Task: estimate the r2SCAN ΔSCF on r2SCAN+rVV10 geometries result for a surface Ga atom (bonded to 5 O, and to Cl of the adsorbate; 1.8 Å below the adsorbate-free surface's top heavy atom) beside the adsorbed product of the step O-H* + AlCl3 → O-AlCl2* + HCl on hydroxyl-covered β-Ga$_2$O$_3$(010) slab with 5.8 terminal and 5.8 bridging OH per nm² of surface (coverage 0.73 per nm²) (remark: its lab check passed, but had no case like this; its calibration, in a metal, may not carry over; the product may have lower forms).
Answer: core-level Ga 2p3/2 binding energy (from the vacuum level of the adsorbate-free surface, calibrated to one measured line) 1122.56 eV

Task: estimate the r²SCAN result for F incorporated on the C sublattice in 3C-SiC (No. 216) (net spin 0 μB at charge +3 and 1 μB at charge +2) (remark: such barriers missed their lab check, and real ones can be far lower).
Answer: classical capture barrier from the configuration-coordinate curves (electron capture at charge +3) 1.65 eV, Marcus capture barrier (electron capture at charge +3) 1.16 eV, classical capture barrier from the configuration-coordinate curves (hole capture at charge +2) 0.29 eV and Marcus capture barrier (hole capture at charge +2) 0.37 eV

Q: What does PBEsol + harmonic transition-state theory on rescaled r2SCAN geometries and vibrations give for F interstitial migration in Ta$_5$N$_6$ (No. 193) (in the fastest direction, along [001], under 1 bar of F2, as if the solution stayed dilute and no compound formed) (remark: not checked against measurements; the real crystal is probably full of vacancies, unlike this ideal one; one saddle of the network is mostly a move of host atoms, with an assumed prefactor)?
A: The log10 of the permeability in atoms/(m s) (100 °C) is -18.1, the log10 of the permeability in atoms/(m s) (400 °C) is -2.3 and the log10 of the permeability in atoms/(m s) (800 °C) is 5.1.

Task: estimate the r2SCAN-D4//ωB97X-D3(BJ) result for the encounter complex in the gas-phase protolytic reaction of Ta(CH$_3$)$_3$(NH$_2$)Cl with NH$_3$ yielding Ta(CH$_3$)$_3$(NH$_2$)$_2$ and HCl (singlet) (remark: not checked against measurements).
Answer: enthalpy at 298 K relative to the separated reactants -43.1 kJ/mol

Q: What does optB88-vdW on rev-vdW-DF2 geometries give for an ordered monolayer of the silanetriol C10H7F17O3Si (O-H* + R-Si(OH)3 → O-Si(OH)2R* + H2O, R = 1H,1H,2H,2H-perfluorodecyl) on Si(111), with one OH on each top Si atom (2.61 molecules per nm², 1 per cell) (remark: this kind of calculation missed its lab check; such changes were mostly too negative; the silanes aren't cross-linked)?
A: The change in work function on coating (the step in the vacuum level, with no band bending) is 0.38 eV.

Q: What does HSE06 on r2SCAN geometries give for an H atom (neighbours Ga at 1.59 Å (which has 4 O), Zn at 1.93 Å (3 O); nearest O at 2.69 and 2.77 Å) at an O vacancy holding one H (charge -1; as H on metal; the missing O was bonded to 1 In, 1 Ga and 1 Zn; nearest metals In at 1.6 Å, Zn at 1.9 Å, Ga at 2.1 Å, Ga at 3.1 Å and Ga at 3.3 Å) in amorphous In-Ga-Zn-O (In:Ga:Zn = 1:2:1) (remark: such values missed their lab check, which had only other elements; a learned potential made the glass; it may ionize in a larger cell; metals trap two of the electrons, and in HSE06 such forms are almost never as stable as charge +1; includes a lasting rearrangement of the glass)?
A: The quadrupole coupling C_Q of ²H is 0.074 MHz and the field-gradient asymmetry η is 0.19.

Task: estimate the optB88-vdW//rev-vdW-DF2 result for the reaction MeCpH* → (MeCp)* + H* on Hf/N-terminated HfN(100) (MeCpH: 1-methylcyclopentadiene) (remark: the same calculation in rev-vdW-DF2 missed its lab check).
Answer: activation barrier from the adsorbed reactant 0.66 eV and energy of the transition state relative to the gas-phase reactant -1.22 eV

Task: estimate the RPBE//rev-vdW-DF2 result for the reaction WO2Cl2(g) + 1/2 CH3CH2OH(g) → W(s) + CO2(g) + 2 HCl(g) + 1/2 H2O(g) (remark: this method missed its lab check, putting depositions too far uphill).
Answer: electronic reaction energy 2.04 eV, reaction free energy with each gas at 1 bar (200 °C) 0.69 eV, reaction free energy with each gas at 1 bar (300 °C) 0.44 eV and reaction free energy with each gas at 1 bar (400 °C) 0.20 eV

Task: estimate the rev-vdW-DF2//r2SCAN+rVV10 result for the reaction Sn* + 4 F* + 3 H(Me2amd)(g) → Sn vacancy + SnF(Me2amd)3(g) + 3 HF(g) (Me2amd = N,N'-dimethylacetamidinate) at a top Sn atom (originally bonded to 6 F) on SnF$_4$ (001) (1.65 nm² cell) (remark: r2SCAN+rVV10 missed its lab check on which materials etch).
Answer: overall reaction energy per atom removed 3.25 eV

Task: estimate the HSE06-D3(BJ)//r2SCAN+rVV10 result for the reaction O-Ti(C5H5)(NMe2)2* + NH3 → O-Ti(C5H5)(NH2)(NMe2)* + HNMe2 (co-reactant's ligand exchange; following O-H* + TiCp(NMe2)3 → O-Ti(C5H5)(NMe2)2* + HNMe2; the grafted Ti is bonded to one O of the surface) on α-cristobalite SiO$_2$(101) at a hydroxyl coverage of 4.9 nm⁻² (one OH per silanol Si) (1.63 nm² cell).
Answer: calculated gap of the thin slab with its surface states (before the step) 4.34 eV, highest occupied level of the slab (before the step, relative to vacuum) -5.98 eV, lowest unoccupied level of the slab (before the step, relative to vacuum) -1.63 eV, calculated gap of the thin slab with its surface states (after the step, with any gaseous product gone) 4.46 eV, highest occupied level of the slab (after the step, with any gaseous product gone, relative to vacuum) -6.44 eV and lowest unoccupied level of the slab (after the step, with any gaseous product gone, relative to vacuum) -1.98 eV

Task: estimate the r²SCAN result for P on Si's site near the interface of SiO2 on Si(001) (model 3) (0.3 Å into the Si from interface 1) (remark: one site in one model; one charge is only metastable; the same calculation in HSE06 missed its lab check).
Answer: transition level above valence band of Si (0/-1) 0.97 eV

Q: What does rev-vdW-DF2 give for C adatom on Ru(0001) precovered with 3.9 C atoms per nm² (1.02 nm² cell) (remark: the layer rearranges into a higher form than its reference, and a lower one may exist; the search may have missed a lower arrangement of the layer)?
A: The shortest bond from adsorbate C to surface Ru is 1.88 Å.